Computed values

crystal & space group & method & result \\
\hline
Cs$_2$PrSmSe$_4$ & P2/m & r2SCAN+rVV10 & average Bader volume of Cs 38.0 Å³; average Bader volume of Pr 20.9 Å³; average Bader volume of Sm 19.1 Å³; average Bader volume of Se 39.0 Å³ \\
C$_8$H$_{12}$Br$_2$Se & C2/c & r2SCAN+rVV10 & average Bader volume of C 7.9 Å³; average Bader volume of H 6.3 Å³; average Bader volume of Se 27.5 Å³; average Bader volume of Br 36.0 Å³ \\
K$_{14}$Ba$_2$O$_9$ & P$\bar{3}$ & r²SCAN & potassium 3p occupation number per atom 6.0; band center ε_3p − E$_{VBM}$ of occupied K states -13.44 eV; barium 5p occupation number per atom 5.9; band center ε_5p − E$_{VBM}$ of occupied Ba states -10.72 eV; oxygen 2p occupation number per atom 5.4; band center ε_2p − E$_{VBM}$ of occupied O states -0.48 eV \\
TlCrBr3 & Pm-3m & r2SCAN+U+rVV10 & CIE 1976 lightness 34; a* value -3; yellowness (b*) -12; C* value in CIELAB color space 12 \\
Hf2Zr3Al & Pmc21 & r²SCAN & average volume per atom 21.8 A^3/atom \\
C$_{16}$H$_{22}$N$_2$O$_4$S & P1 & r2SCAN+rVV10 shifted to the HSE06 gap & calculated optical absorption onset relative to E$_g$ 0.00 eV; direct absorption onset at α = 10 μm⁻¹ 2.53 eV; direct absorption coefficient at 589 nm 0.00 per μm; ideal solar cell efficiency for a 0.5 μm thick absorber with direct absorption only 12.1 % \\
FeP$_3$O$_9$ & Cc & r2SCAN+U & average Bader volume of Fe 7.4 Å³; average Bader volume of P 2.8 Å³; average Bader volume of O 15.8 Å³ \\
TlInICl & R3m & HSE & calculated direct band gap 2.07 eV; bandgap calculated with spin–orbit coupling (SOC) 1.84 eV; calculated smallest same-k valence-to-conduction gap with SOC 1.90 eV \\
Sc$_6$InAl$_5$ & Immm & r²SCAN & mean atoms-in-molecules (AIM) charge on Sc 1.29 e; mean atoms-in-molecules (AIM) charge on In -1.35 e; mean atoms-in-molecules (AIM) charge on Al -1.27 e \\
La$_4$GeTeSe$_2$ & P2/m & r2SCAN+rVV10 & mean atoms-in-molecules (AIM) charge on La 1.56 e; mean atoms-in-molecules (AIM) charge on Ge -1.92 e; mean atoms-in-molecules (AIM) charge on Te -1.39 e; mean atoms-in-molecules (AIM) charge on Se -1.46 e \\
Sr$_3$In$_9$Ge$_2$ & Immm & r²SCAN & ħω_p 3.83 eV; √⟨v_F²⟩ 6.75 ×10⁵ m/s; ρ$_{0λ}$ product 24.2 ×10⁻¹⁶ Ω m²; min. plasma freq. 3.25 eV; maximum Drude plasma frequency 4.60 eV; ρλ product along the best axis 17.8 ×10⁻¹⁶ Ω m² \\
SrPtGa3 & I4mm & r²SCAN & average volume per atom 20.4 A^3/atom \\
La$_3$Cu$_2$Ag$_4$ & C2/m & r²SCAN & elastic constant C$_{44}$ 16.4 GPa; elastic constant C$_{55}$ 18.1 GPa; elastic constant C$_{66}$ 15.2 GPa; elastic constant C$_{15}$ -9.3 GPa; elastic constant C$_{25}$ -17.1 GPa; elastic constant C$_{35}$ -9.8 GPa \\
Sr$_4$Ir & Fdd2 & r²SCAN & elastic constant C$_{11}$ 34.7 GPa; elastic constant C$_{12}$ 11.4 GPa; elastic constant C$_{13}$ 8.7 GPa; elastic constant C$_{22}$ 32.4 GPa; elastic constant C$_{23}$ 12.6 GPa; elastic constant C$_{33}$ 25.9 GPa \\
TaNbVW & Pmmm & r²SCAN & ħω_p 4.23 eV; √⟨v_F²⟩ 3.99 ×10⁵ m/s; ρ$_{0λ}$ product 12.8 ×10⁻¹⁶ Ω m²; min. plasma freq. 3.96 eV; maximum Drude plasma frequency 4.37 eV; ρλ product along the best axis 12.3 ×10⁻¹⁶ Ω m² \\
TiOsP & P$\bar{6}$2m & r²SCAN & ħω_p (intraband, unscreened) 2.82 eV; minimum unscreened ħω_p over polarizations 2.00 eV; first (lowest) plasmon energy 23.39 eV; solar absorptivity of the opaque material 46 %; visible light transmission (VLT) through a 10 nm film 18 %; spectral width of the hyperbolic regime 0.00 eV \\